Calculated properties

r2SCAN run on Pt2GaSi (space group Pmmn) finished: average Bader volume of Pt = 20.9 Å3, average Bader volume of Ga = 13.3 Å3, average Bader volume of Si = 10.2 Å3
r2SCAN run on NbCoNiPt (space group Pmmm, no. 47) finished: magnitude of e²qQ/h at the Co site = 23.1 MHz, highest Co NQR frequency = 4.94 MHz, main component Vzz of the EFG tensor at Ni = 2.20 ×10²¹ V/m², (Vxx − Vyy)/Vzz at the Ni site = 0.82, magnitude of e²qQ/h at the Ni site = 8.62 MHz, highest Ni NQR frequency = 4.77 MHz
r2SCAN+rVV10 run on CuP4S3I (space group Cmce, no. 64) finished: ΔE_hull = 12 meV per atom, crystal binding energy relative to isolated atoms = 3.43 eV per atom, density = 3.14 g/cm³, formation enthalpy with spin-orbit coupling = -0.205 eV per atom
r2SCAN run on KCuPdSe5 (space group P2_1/m, no. 11) finished: enthalpy of formation = -0.50 eV per atom
r2SCAN run on Ag2S (space group Cmcm, no. 63) finished: effective mass of electrons along the crystallographic a axis = 0.18 m₀, electron effective mass me* along the c direction = 0.50 m₀, b-axis electron effective mass = 0.52 m₀; vs expt.: Ag2S (P21/c): electron mass 0.2 m_e (300 K); Ag2S (β): electron mass 0.23 m_e
r2SCAN run on Hf2ZrNi (space group P4/mmm, no. 123) finished: average Bader volume of Hf = 19.1 Å3, average Bader volume of Zr = 19.6 Å3, average Bader volume of Ni = 18.4 Å3
r2SCAN+rVV10 run on Ni(NH3)4(SCN)2 (space group C2/m, no. 12) finished: ΔE_hull = 48 meV per atom, crystal binding energy relative to isolated atoms = 3.90 eV per atom, density = 1.68 g/cm³
r2SCAN+rVV10 run on C8H9F8N4NiP (space group C2/c, no. 15) finished: distance between the nearest carbon and hydrogen atoms = 1.08 Å, distance between the nearest hydrogen and fluorine atoms = 1.13 Å, distance between the nearest carbon and nitrogen atoms = 1.33 Å, distance between the nearest phosphorus and fluorine atoms = 1.61 Å, distance between the nearest nickel and fluorine atoms = 2.04 Å
r2SCAN run on CaYPdGa (space group F-43m, no. 216) finished: Fermi-level density of states = 0.58 per eV per atom
r2SCAN run on Pd5Ag3 (space group Fmmm, no. 69) (remark: metallic, and in good metals electrons carry most of the heat) finished: bulk modulus divided by modulus of rigidity = 3.10, speed of sound (longitudinal) = 4.37 km s⁻¹, transverse wave speed cT = 2.07 km s⁻¹, Debye-averaged speed of sound = 2.33 km s⁻¹, T_Debye = 277 K, minimal lattice thermal conductivity (k_min) = 0.75 W/(m K)
r2SCAN run on LaAg12 (space group I4/mmm) finished: lightness in the CIE L*a*b* color space = 90, a* (CIELAB colour) = -1, colour coordinate b* = 5, C* value in CIELAB color space = 5
r2SCAN run on Ti2Pt2Cu2InAl (space group P-4m2) finished: ħω_p (intraband, unscreened) = 2.25 eV, minimum unscreened plasma energy over polarizations = 1.98 eV, ħω of the lowest plasmon = 14.35 eV, percentage of solar radiation absorbed by an opaque slab = 48 %, luminous transmittance of a 10 nm thick film = 28 %, spectral extent of optical hyperbolicity = 0.00 eV
r2SCAN run on YSiF7 (space group P21) finished: b-axis electron effective mass = 3.6 m₀, effective mass of electrons along the crystallographic a axis = 8.0 m₀
r2SCAN run on Ca5Au2 (space group C2/c) finished: plasma frequency ωp = 2.94 eV, rms electron group velocity at EF = 3.71 ×10⁵ m/s, ρ0 × λ = 22.5 ×10⁻¹⁶ Ω m², minimum plasma energy ħω_p = 2.81 eV, plasma frequency along the direction where it is highest = 3.12 eV, ρλ along the most favorable axis = 20.1 ×10⁻¹⁶ Ω m²
r2SCAN run on BaMg3Pt2 (space group C2/m, no. 12) finished: real relative permittivity (n² − k²) at 633 nm = -9.8, imaginary dielectric function ε2(633 nm) = 14
r2SCAN+U run on Mg2Co3O8 (space group P-1, no. 2) finished: conduction-band effective mass at 5° from the a axis = 4.0 m₀, electron effective mass me* at 14° to [1−1−1] = 19 m₀, electron effective mass me* at 21° to [01−1] = 40 m₀